Formula & Case & Theory & ρλ along the a axis at constant λ [×10⁻¹⁶ Ω m²] & (ρ₀λ)_c, constant mean free path [×10⁻¹⁶ Ω m²] & ρ$_{0λ}$ from the directionally averaged conductivity in the constant-mean-free-path approximation [×10⁻¹⁶ Ω m²] \\
\hline
EuGe2-type calcium disilicide & DFT-r2SCAN optimised crystal structure & LAK & 39.1 & 69.6 & 45.8 \\